Computed values

Co4Ga3Sn (space group R-3m), neutral antisite cobalt on the gallium sublattice (8-fold site), 32-atom cell; r2SCAN+rVV10; density of states within about 0.4 eV of the Fermi level: 0.429 states/eV per atom; spin polarisation near the Fermi level: -8.06 %; net spin moment of the cell: 14.64 μB; largest spin moment on one atom: 2.240 μB
AgIn8(100) slab (space group I4/mmm), 9.8 Å film; PBEsol; density of states within about 0.2 eV of the Fermi level: 0.368 states/eV per atom
AuSb2S2 (space group P-1), cadmium atom occupying a gold lattice site, 1 in 6; BEEF-vdW (remark: doubtful: it includes the strain energy of another functional's geometry); substitution energy: 0.33 eV
CaTi2Ga4 (space group I4/mmm); SCAN+rVV10 (remark: doubtful: it includes the strain energy of another functional's geometry); formation energy: -0.53 eV per atom